Simulation summary

When NaAlF4 [Cmcm, #63] is calculated with r²SCAN, the formation energy is -3.61 eV per atom.

We ran HSE on Ga2GeTe [I-42d, #122] and found that its magnetic moment is 0.00 μB per atom.

We ran Boltzmann equation in r2SCAN+rVV10, with Se's mass set to 32.1 on MgGaAlSe4 [I-4] (temperature: 300, mass of: Se, mass: 32.1) and found that its share of the lattice thermal conductivity that is tunnelling between modes at 300 K by the Boltzmann equation in r2SCAN, with one element's mass changed is 1.00 %, its share of the heat-carrying phonons' scattering that is by four-phonon collisions at 300 K by the Boltzmann equation in r2SCAN, with one element's mass changed is 7.0 %, its free path beyond which half of the heat is carried at 300 K by the Boltzmann equation in r2SCAN, with one element's mass changed is 86.0 nm, its lattice thermal conductivity along a at 300 K by the Boltzmann equation in r2SCAN, with one element's mass changed is 7.97 W/(m K), its lattice thermal conductivity along b at 300 K by the Boltzmann equation in r2SCAN, with one element's mass changed is 7.97 W/(m K) and its lattice thermal conductivity along c at 300 K by the Boltzmann equation in r2SCAN, with one element's mass changed is 11.05 W/(m K).

When ordered Mg0.75Zn0.25O [I4/mmm, #139] is calculated with HSE, the calculated least direct gap is 5.51 eV.

When HfZr5N3 [Cmmm, #65] is calculated with r²SCAN, the least plasma energy over polarisations is 2.94 eV, the ratio of the second-greatest to the greatest of the three principal plasma energies is 0.59, the plasmonic quality −ε1/ε2 at 633 nm is 0.00 and the mean ε2 of the transitions between bands from 800 to 2500 nm is 22.7.

We ran r2SCAN, with independent particles on Mg4CuIn3 [P4/mmm, #123] and found that its film's extinction coefficient k at 365 nm is 3.64 and its film's refractive index n at 365 nm is 0.76.

When monoclinic HfO2 is calculated with PBE0, of the electrons alone, at long wavelengths, the birefringence is 0.074 and the refractive index is 2.061. Experiment gives HfO2 (monoclinic, P21/c) a refractive index of 1.88 (film, at 630 nm, sputtered 120 min, 410 nm thick, spectrophotometry).

We ran r2SCAN+rVV10 on ordered InSb0.5P0.5 [I-42d, #122] and found that its lattice thermal conductivity in its best direction at 300 K by the Boltzmann equation in r2SCAN is 13.65 W/(m K).